First-principles data

At the GGA-PBEsol level, neutral Va_As in tetragonal LiCoAs [No. 129] (24-atom cell) (remark: doubtful) shows a density of electronic states g(E) within roughly 0.4 eV on either side of the Fermi level of 0.587 states/eV per atom.
According to LDA, a (110) slab of LaSe (about 8 Å thick, with Pb for the outermost La) has a density of electronic states g(E) within roughly 0.2 eV on either side of the Fermi level of 0.587 states/eV per atom.